According to r2SCAN+rVV10 with HSE06 band edges, Cu2SnS3 (010) deposited on cubic ZnS (110) has a valence offset (film less substrate) of 1.51 eV and a conduction offset (film less substrate) of -1.29 eV. At the r2SCAN+rVV10 with HSE06 band edges level, BaCu2O2 (001) deposited on InGaAs2 (001) [zincblende (100)] shows a valence offset (film less substrate) of -1.44 eV and a conduction offset (film less substrate) of 0.590 eV. According to r2SCAN+rVV10 with HSE06 band edges, P212121 As2O5(100) on P-4m2 Ga2AsP(001) [zincblende (100)] has a valence offset (film less substrate) of -3.83 eV and a conduction offset (film less substrate) of -1.80 eV. At the r2SCAN+rVV10 with HSE06 band edges level, SnS2 (0001) deposited on Sr3P2O8 (0001) shows a valence offset (film less substrate) of -1.10 eV and a conduction offset (film less substrate) of -6.35 eV. At the r2SCAN+rVV10 with HSE06 band edges level, Ca2SnO4 (010) deposited on InP (110) shows a valence offset (film less substrate) of -2.72 eV and a conduction offset (film less substrate) of 0.376 eV. At the r2SCAN+rVV10 with HSE06 band edges level, Sr2NI (0001) deposited on CuGaSe2 (101) shows a valence offset (film less substrate) of -0.716 eV and a conduction offset (film less substrate) of 0.719 eV. At the r2SCAN+rVV10 with HSE06 band edges level, GdGaO3 (110) deposited on ScNbO4 (010), lattice match 2 (remark: 4f levels left out) shows a valence offset (film less substrate) of 0.145 eV and a conduction offset (film less substrate) of 0.833 eV. At the r2SCAN+rVV10 with HSE06 band edges level, La2Si2O7 (011) deposited on SiC (110) [F-43m] shows a valence offset (film less substrate) of -1.09 eV and a conduction offset (film less substrate) of 3.63 eV. At the r2SCAN+rVV10 with HSE06 band edges level, Fm-3m PbSe(100) on Fm-3m NiO(100) shows a valence offset (film less substrate) of 1.16 eV and a conduction offset (film less substrate) of -3.16 eV. At the r2SCAN+rVV10 with HSE06 band edges level, CaSc2O4 (001) deposited on MgSe2 (100) shows a valence offset (film less substrate) of -1.90 eV and a conduction offset (film less substrate) of 0.632 eV. At the r2SCAN+rVV10 with HSE06 band edges level, PrSF (001) deposited on InP (100), lattice match 2 (remark: 4f levels left out) shows a valence offset (film less substrate) of -1.62 eV and a conduction offset (film less substrate) of -0.924 eV. According to r2SCAN+rVV10 with HSE06 band edges, CoF2 (110) deposited on 4H SiC (10-10) has a valence offset (film less substrate) of -1.31 eV and a conduction offset (film less substrate) of 0.516 eV. At the r2SCAN+rVV10 with HSE06 band edges level, Fm-3m Na2O(110) on Pnma CaTiO3(001) shows a valence offset (film less substrate) of -0.260 eV and a conduction offset (film less substrate) of -0.595 eV. At the r2SCAN+rVV10 with HSE06 band edges level, Fd-3m Ge(111) on Pnma BaCu2Se2(101), fit 2 shows a valence offset (film less substrate) of 0.649 eV and a conduction offset (film less substrate) of -0.370 eV. According to r2SCAN+rVV10 with HSE06 band edges, CsAu (110) deposited on hexagonal MoTe2 (0001) has a valence offset (film less substrate) of 0.844 eV and a conduction offset (film less substrate) of 0.705 eV. At the r2SCAN+rVV10 with HSE06 band edges level, Cu2ZnSiTe4 (001) deposited on monoclinic Ga2O3 (100) shows a valence offset (film less substrate) of 3.67 eV and a conduction offset (film less substrate) of 0.384 eV.